First-principles data

Compound; Symmetry; System; Method; Remark; Result
SnGe3; P2/m; -; WC; -; density of electronic states g(E) within roughly 0.2 eV on either side of the Fermi level 0.071 states/eV per atom
Sc4ZrAg; P4/mmm; (101) face, 9.3 Å slab; DFT-r2SCAN; -; density of electronic states g(E) within roughly 0.2 eV on either side of the Fermi level 1.294 states/eV per atom
Sr2CuGa; R3m; (11-20) face, 8.7 Å slab; DFT-r2SCAN; -; density of electronic states g(E) within roughly 0.2 eV on either side of the Fermi level 0.802 states/eV per atom
LaRuFeP2; I-4m2; (100) face, 3.9 Å slab; DFT-PBEsol; doubtful; density of electronic states g(E) within roughly 0.2 eV on either side of the Fermi level 0.916 states/eV per atom
RuNiCu2; R3m; -; DFT-r2SCAN; doubtful: the cells may be in different spin or electronic states, so their differences needn't come from the stated change; density of electronic states g(E) within roughly 0.2 eV on either side of the Fermi level 0.878 states/eV per atom
Rh3Sn4; C2/m; (100) surface, 6.3 Å film; SCAN+rVV10; -; density of electronic states g(E) within roughly 0.2 eV on either side of the Fermi level 0.547 states/eV per atom
TaV5C4; C2/m; (100) face, 6.1 Å slab; DFT-HSE06; -; density of electronic states g(E) within roughly 0.2 eV on either side of the Fermi level 0.627 states/eV per atom
MgRh2Zn2; -; (100) film, ~14 Å thick, indexed on the ordered crystal's axes; DFT-HSE06; -; density of electronic states g(E) within roughly 0.2 eV on either side of the Fermi level 0.280 states/eV per atom
LaNiCu2; R3m; (11-20) face, 4.1 Å slab; DFT-r2SCAN; -; density of electronic states g(E) within roughly 0.2 eV on either side of the Fermi level 0.563 states/eV per atom
Ta5Rh4Pd; P4/mmm; (101) face, 8.4 Å slab; DFT-r2SCAN; -; density of electronic states g(E) within roughly 0.2 eV on either side of the Fermi level 0.788 states/eV per atom
UHg2; P6/mmm; (10-10) surface, 8.8 Å film; MS-B86bl; -; "density of electronic states g(E) within roughly 0.2 eV on either side of the Fermi level 1.679 states/eV per atom; spin polarisation in the vicinity of the Fermi level 63.10 %; largest on-site spin moment 3.195 Bohr magnetons"
SrAu2AgZn2; P-3m1; (11-20) face, 6.7 Å slab; DFT-PBEsol; doubtful; density of electronic states g(E) within roughly 0.2 eV on either side of the Fermi level 0.290 states/eV per atom